Task: estimate the r2SCAN meta-GGA result for hydrogen interstitial in melt-quenched amorphous InGaZnO<sub>4</sub> (270 K/ps) (168-atom supercell, sample 8) (remark: a learned potential made the glass; not checked against measurements).
Answer: mean energy over all O sites relative to the most stable form found, charge +1 0.72 eV and spread (standard deviation) of the site energies over all O sites, charge state +1 0.39 eV

Q: What does ωB97M-V//r2SCAN+rVV10 give for the reaction O-H* + Ru(chd)(CO)3 → O-Ru(CO)3(chd·H)* (Ru(chd)(CO)3 = tricarbonyl(1,3-cyclohexadiene)ruthenium) at a full inhibitor layer of bis(dimethylamino)dimethylsilane (bound by SiMe2(NMe2)2 + H* → SiC4H12N* + C2H7N; 0.7 per nm²) on methylated amorphous SiO2 (a model of SiOCH), with 2.8 Si-CH3 and 1.4 OH per nm² (1.45 nm² cell) (remark: not checked against measurements; from a constrained structure, not a true saddle; one patch of a glass that a learned potential made; the slab may have a lower form)?
A: The transition-state energy relative to the separated reactants is 2.69 eV, the activation barrier from the adsorbed state is 3.38 eV and the ΔE<sub>TS</sub> = E<sub>TS</sub>(with inhibitor) − E<sub>TS</sub>(without inhibitor), best site on each surface is 2.13 eV.

Task: estimate the r2SCAN meta-GGA result for HfO2 [P21/c] (baddeleyite structure, axes a < b < c, β = 100°, in tension along [010], other stresses relaxed).
Answer: ΔV/V<sub>0</sub> at 1% tensile strain 0.1 %, ΔV/V<sub>0</sub> at 2.5% tensile strain 0.3 %, ΔV/V<sub>0</sub> at 5% tensile strain 0.8 %, ΔV/V<sub>0</sub> at 7.5% tensile strain 1.6 %, ΔV/V<sub>0</sub> at 8.8% tensile strain 2.1 % and ΔV/V<sub>0</sub> at 10% tensile strain 2.8 %